DFT-PBEsol gives the jump of one solute Ge atom into a neighboring Rh vacancy in cubic Rh (Fm-3m, cubic) (2.69 Å jump with fractional vector 0, 0.5, 0.5) (remark: not checked against measurements) an energy barrier E_b of 0.50 eV.
rev-vdW-DF2 gives cleavage of chlorine from surface-bound AlH3Cl, with AlH3 and Cl both staying adsorbed, on Al3Ti(110) terminated by aluminum (remark: this method puts whole depositions too far uphill) a ΔE of reaction with adsorbates at infinite separation of 0.15 eV.
ωB97M-V/SMD//B3LYP-D4 with 12 explicit outer waters predicts that the reaction [Ru(C2H6O7P2)(H2O)4]⁺(aq) ⇌ [Ru(C2H5O7P2)(H2O)4](aq) + H⁺(aq) (ligand, in any protonation state: 1-hydroxyethane-1,1-diphosphonate) (remark: this method missed its lab check; the method's mean absolute error on like measurements is 1.6 log units) has an acid ionization constant (pK_a) at 25 °C of 0.1 and a standard free energy of reaction (ΔG°_r, 25 °C) of 0.7 kJ/mol.
TASK on r2SCAN+rVV10 geometries gives a (001)-oriented SrRuO3/P4mm-PbTiO3/SrRuO3 heterostructure with RuO2-terminated electrodes under short-circuit boundary conditions (17 cation planes thick, ending in PbO, cubic perovskite SrRuO3 strained to fit the film, abrupt single-domain model) (remark: the same calculation in HSE06 missed its lab check; a band edge is near the Fermi level in r2SCAN+rVV10, so carriers may spill into the film) an n-type SBH (polarization away from the interface) of 1.64 eV, a Schottky barrier for electrons Φ_Bn (P toward the contact) of 0.14 eV, a hole barrier Φ_h at the interface with negative bound polarization charge of 0.86 eV and a hole injection barrier at the electrode to which the polarization points of 2.36 eV.
PBEsol ΔSCF on r2SCAN+rVV10 geometries predicts that a C atom (in C7H13N2Zr; bonded to H, 2 C and Zr; one of 5 alike) of the adsorbed product of the step O-Zr(C5H5)(NMe2)2* + NH3 → O-Zr(C5H5)(NH2)(NMe2)* + HNMe2 (earlier: ZrCp(NMe2)3 binds at O-H and loses NMe2 as HNMe2) on α-cristobalite SiO2(101) with 4.9 single silanols per nm² (coverage 0.61 per nm²) (remark: its lab check passed, but had no case like this; the product may have lower forms) has a C 1s core-level binding energy (CLBE, from the surface's pre-adsorption vacuum level, aligned to one measured peak) of 290.26 eV.
LAK on r2SCAN geometries predicts that an O atom (bonded to 1 In and 2 Ga; to 2 In and 1 Ga without the defect; 1.98 Å from the defect) at an O vacancy holding one H (charge +1; as H on metal; the missing O was bonded to 1 In and 2 Ga; nearest metals Ga at 1.8 Å, Ga at 2.2 Å, In at 2.5 Å, Ga at 2.8 Å and In at 3.6 Å) in a-In-Ga-O (cation ratio In:Ga = 1:1) (remark: such values missed their lab check; a learned potential made the glass) has a ¹⁷O C_Q of 6.07 MHz.
B2GP-PLYP-D3(BJ)//ωB97X-D3(BJ) gives the gas-phase dissociative electron attachment e⁻ + IrMe(CO)3 → IrMe(CO)2⁻ + CO (remark: not checked against measurements) a thermochemical threshold at 0 K of 0.18 eV.
transition-state theory on ωB97M-V//r2SCAN+rVV10 gives the reaction N-H* + Hf(OtBu)4 → N-Hf(OtBu)3* + tBuOH (Hf(OtBu)4 = tetrakis(tert-butoxo)hafnium) on β-Si3N4(0001) with 6.0 OH and 6.0 NH per nm² (1.50 nm² cell, gas at 10 Pa) (remark: r2SCAN+rVV10 missed its lab check on sticking probabilities; a higher saddle may lie on the way; the slab has a lower form; with estimated vibrations) a log10 of the site-normalised net rate (s⁻¹) at 150 °C, parallel reactions not considered of -13.0, a log10 of the site-normalised net rate (s⁻¹) at 250 °C, parallel reactions not considered of -11.8, a log10 of the site-normalised net rate (s⁻¹) at 350 °C, parallel reactions not considered of -11.0 and a log10 of the site-normalised net rate (s⁻¹) at 450 °C, parallel reactions not considered of -10.4.
LAK ΔSCF on r2SCAN geometries predicts that an O atom (neighbours In at 2.07 Å (which has 5 O), Zn at 2.08 Å (4 O), In at 2.12 Å (5 O); 2.0 Å from the defect) at an O vacancy holding one H (charge -1; as H on metal; the missing O was bonded to 3 In and 1 Zn; nearest metals Zn at 1.5 Å, Zn at 1.7 Å, Zn at 1.8 Å, Zn at 2.4 Å and Zn at 3.2 Å) in amorphous InGaZnO4 (a-InGaZnO4) (remark: not checked against measurements; a learned potential made the glass; metals trap two of the electrons, and in HSE06 such forms are almost never as stable as charge +1; includes a lasting rearrangement of the glass; without the cell's charged background, about 0.2 eV higher per unit of positive charge) has a ΔE_B(O 1s) with respect to the pristine-film O average of -1.29 eV.
PBE0-D3(BJ)/SMD//B3LYP-D4 with no outer waters gives the aqueous conversion of [Zr(H3SiO4)(OH)(H2O)6]²⁺ (dodecahedral, singlet, ligand bound by 1 O, protonated at O ×3) to [Zr(H3SiO4)(OH)(H2O)5]²⁺ (pentagonal bipyramidal, singlet, ligand bound by 1 O, protonated at O ×3) (balanced by liquid water; ligand, in any protonation state: silicate) (remark: not checked against measurements) a ΔG°(25 °C) of -10.0 kJ/mol.
ωB97M-V//r2SCAN+rVV10 gives the ligand transfer F* + GeCl4 → Cl* + GeFCl3, which hands Cl to a top Ga atom (originally bonded to 3 F and 2 O) on F-terminated β-Ga2O3(010) (11.6 F/nm²) (1.37 nm² cell) (remark: r2SCAN+rVV10 missed its lab check on barriers; the surface is metastable, as it has a lower form) an intrinsic barrier from the adsorbed state of 0.53 eV, an apparent activation barrier relative to the separated reactants of -0.28 eV and an activation energy of the reverse reaction, measured from the adsorbed products of 0.33 eV.
transition-state theory on HSE06-D3(BJ)//r2SCAN+rVV10 gives the reaction O-H* + RuCpEt(CO)2 → O-RuEt(CO)2* + CpH (RuCpEt(CO)2 = dicarbonyl(cyclopentadienyl)(ethyl)ruthenium) on amorphous HfO2 surface with an OH density of 6.7 nm⁻² (1.19 nm² cell, gas at 10 Pa) (remark: not checked against measurements; one patch of a glass that a learned potential made) an Arrhenius desorption energy E_des of the gaseous product, T = 250 °C of 0.62 eV and a log10(k_des/s⁻¹) of the gaseous product at 250 °C of 11.4.
r2SCAN+rVV10//rev-vdW-DF2 gives HCN adsorbed on the N-terminated (10-11) surface of ε-TaN (remark: the same calculation in rev-vdW-DF2 missed its lab check on binding energies) an adsorption Gibbs free energy ΔG_ads(T, p) at T = 200 °C and p = 10 Pa, harmonic approximation of -2.38 eV, an adsorption Gibbs free energy ΔG_ads(T, p) at T = 300 °C and p = 10 Pa, harmonic approximation of -2.11 eV and an adsorption Gibbs free energy ΔG_ads(T, p) at T = 400 °C and p = 10 Pa, harmonic approximation of -1.85 eV.
DFT (r2SCAN) predicts that a near-interface C dangling bond backed by three Si, SiO2 on 4H-SiC(11-20) (0.9 Å into the 4H-SiC from interface 2, Fermi level at the VBM of 4H-SiC, against H2 molecules) (remark: one site in one model; a lower electronic state wasn't relaxed; not checked against measurements) has an E^f (q = +1), H-passivated site as reference of 2.04 eV.
r2SCAN+rVV10 gives a (001)-oriented SrMoO3/P4mm-PbTiO3/SrMoO3 heterostructure with MoO2-terminated electrodes under short-circuit boundary conditions (17 cation planes thick, ending in PbO, cubic perovskite SrMoO3 strained to fit the film, abrupt single-domain model, at the interface that the polarization points away from) (remark: not checked against measurements) a film–electrode spacing, measured from the outermost cations to the first electrode plane of 2.39 Å, a rumpling of the electrode's first atomic plane of 0.10 Å, a net Bader charge on the half of the electrode adjacent to the interface of 1.19 e/nm², a mean O Bader charge (outermost O sites of the film) of -1.16 e and a maximum vertical offset Δz of the film's O from its outermost cations (positive toward the electrode) of 0.38 Å.
optB88-vdW on rev-vdW-DF2 geometries predicts that an ordered monolayer of the phosphonic acid C2H7O3P (R-PO(OH)2 → RPO3H* + ½ H2, R = ethyl) on bare (110)-oriented tungsten surface (4.72 molecules per nm², 1 per cell) (remark: not checked against measurements; noisy by about 0.05 eV) has a φ (uncoated substrate) of 5.07 eV.
r2SCAN-D4//ωB97X-D3(BJ) predicts that F atom loss from gaseous TaOF to form TaO (remark: not checked against measurements) has a ΔE_diss(0 K) of 6.16 eV.
PBEsol ΔSCF on r2SCAN geometries gives an oxygen monovacancy in zincite (ZnO) (charge +2, atom: Zn with 3 O at 1.89 to 1.90 Å, 2.4 Å from the defect) (remark: such values missed their lab check, which had only other elements) a Zn 2p core-level shift relative to the perfect crystal of 1.60 eV.
rev-vdW-DF2 gives CHCHCC adsorbed on Al/Co-terminated CoAl(110) a Bader charge on the adsorbate (net) of -1.50 e, a work function shift on adsorption at 1 adsorbate per 0.91 nm² of -0.29 eV and an ω_max of the adsorbate (harmonic) of 3016 cm^-1.
RPBE//rev-vdW-DF2 predicts that TiBr4 adsorbed on Si-terminated C54-TiSi2(111) (remark: the same calculation in rev-vdW-DF2 missed its lab check; some starts fell apart, so it may be short-lived) has an adsorption energy ΔE_ads (exothermic negative) of 0.54 eV and a formation energy with Ti(s), HBr(g) and H2(g) as reference states of -4.22 eV.
r2SCAN+rVV10 + transition-state theory with a kT/h prefactor predicts that near-interface trivalent silicon (two N back bonds, one O back bond), Si4O5N2 on Si(001) (1.9 Å into the amorphous Si4O5N2 from interface 1, total charge 0, reaction: Si• + H2 → Si-H + H) (remark: one path at one site in one model; not checked against measurements) has a log10 of the forward rate constant (s⁻¹) from the ZPE-corrected barrier at 125 °C of 6.4 and a log10 of the forward rate constant (s⁻¹) from the ZPE-corrected barrier at 400 °C of 9.3.
ωB97M-V/C-PCM//B3LYP-D4 predicts that the aqueous etch step in which H2O cleaves the Si-Si bond of Si(SiH3)(SnH3)(OH)-SiH3 (cluster model of SiGeSn) (3 further explicit waters, in pure water, direct path with no adduct) (remark: this method missed its lab check) has an activation free energy at 25 °C (largest rise from the reactants or any earlier minimum) of 128.4 kJ/mol and a log10 of the per-bond transition state theory rate in s⁻¹ at 25 °C in pure H2O of -9.7.
HSE06 on r2SCAN geometries gives a Ga atom (bonded to 4 O; 2.38 Å from the defect) at interstitial H (charge -1; as a hydroxyl; nearest metals Ga at 2.4 Å, Ga at 2.4 Å, In at 2.6 Å, In at 2.6 Å and Ga at 3.0 Å) in amorphous In-Ga-Zn oxide (In:Ga:Zn = 1:3:2) (remark: such values missed their lab check; a learned potential made the glass; it may ionize in a larger cell; metals trap two of the electrons, and in HSE06 such forms are almost never as stable as charge +1) a NQCC C_Q for Ga-71 of -16.3 MHz.
DFT-PBEsol gives w-Al0.67Sc0.33N with Zn at 18.8% of the metal sites and charge-balancing vacancies at 6.25% of the N sites (stress-free, one quasi-random Al23Sc16Zn9N45 cell, single domain) (remark: not checked against measurements) a 33 component of the piezoelectric stress tensor e of 2.47 C/m², a 31 component of the piezoelectric stress tensor e of -0.54 C/m², a 15 component of the piezoelectric stress tensor e of -0.16 C/m² and an effective thin-film piezoelectric coefficient e31,f of -2.44 C/m².
RPBE on r2SCAN geometries predicts that Al on Nb's site in Nb4N3 (I4/mmm) (the lowest of the inequivalent sites) (remark: not checked against measurements) has an E_sol(Al), μ_Al = E_bulk(Al), μ_Nb = E_bulk(Nb) of 0.83 eV.
r2SCAN-D4/SMD//B3LYP-D4 gives the breaking of the Ga-N bond in a cluster model of GaN, GaCl2(H2O)-NH2, on reaction with HBr in the aqueous phase (3 further explicit waters, etchant at 1 mol/L, its parts already together, a path on which the metal first binds the new group) (remark: this method missed its lab check; the change with temperature is unreliable; the metal has fewer neighbors than in many solids, so may react far more easily than its film; the metal may hold too few waters; ωB97M-V's barriers on metals are below measured ones) a log10 of the per-bond transition state theory rate in s⁻¹ at 80 °C with 1 M preformed etchant complex of 5.0.
HSE06 on r2SCAN+rVV10 geometries gives the polar Pca2₁ phase of ZrO2 with 6.25 cat.% Ge ((111) film at 0% biaxial strain, one quasi-random Zr30Ge2O64 cell, uniform polarization reversal through the tetragonal structure) a calculated electronic band gap (at the transition state) of 5.59 eV.
PBE0-D3(BJ) gives gaseous InCpMe2 an electric dipole moment of 1.85 D, a HOMO level of -6.24 eV, a calculated E_gap (HOMO-LUMO) of 5.49 eV, a zero-point correction of 403.9 kJ/mol, a S°_298 of 432 J/(mol K) and a harmonic frequency of the strongest IR band of 746 cm^-1.
rev-vdW-DF2 on r2SCAN+rVV10 geometries predicts that the reaction Al-O + H2O → Al-OH + H-O of one molecule with one Al-O bond in non-crystalline Al3O3N (at one 1.85 Å bond picked for a low transition state, with the attacked Al bonded to 4 O and 1 N, and the leaving O to 3 Al at angles of 132° and 139° to the bond) (remark: the same calculation in r2SCAN+rVV10 missed its lab check on reaction energies; a learned potential made the glass; other bonds change too; the search is unsure in glasses with a metal) has a ΔE_rxn (vs. free molecule + empty glass, negative = favourable) of -0.27 eV.
PBEsol + Boltzmann transport with a constant relaxation time predicts that B2 LiHg (r2SCAN structure) (remark: the same calculation in r2SCAN missed its lab check on Hall coefficients for a constant mean free path) has an ordinary R_H (295 K, B → 0) of -0.908 ×10⁻¹⁰ m³/C.
TASK on r2SCAN geometries gives bulk Ge (Fd-3m) containing Al_Ge defects at a site fraction of 0.781% (3.4×10²⁰ cm⁻³) (periodic array of neutral dopants, at the undoped r2SCAN lattice, no spin-orbit coupling, conduction band edge taken at L) (remark: the same calculation in HSE06 missed its lab check) an increase in the optical gap ΔE_g,opt (undoped host, rigid bands, equal hole density) of 0.450 eV, an optical effective mass m*_opt (undoped host, rigid bands, same hole concentration) of 0.249 m_0 and a ħω_p (unscreened, undoped host in the RBA, equal hole density) of 1.38 eV.
harmonic transition-state theory on RPBE//rev-vdW-DF2 gives the reaction MoF6* + SiCl3* → MoF5* + SiCl3F* on the Si-terminated tetragonal MoSi2(112) surface (remark: the path may rise further; only an estimate, as no saddle converged; further bonds break past the saddle) a base-10 logarithm of the per-site forward rate constant in s⁻¹ at 200 °C and unit coverages of -2.8, a base-10 logarithm of the per-site forward rate constant in s⁻¹ at 300 °C and unit coverages of -0.4, a base-10 logarithm of the per-site forward rate constant in s⁻¹ at 400 °C and unit coverages of 1.3 and a base-10 logarithm of the per-site reverse rate constant in s⁻¹ at 300 °C and unit coverages of 2.9.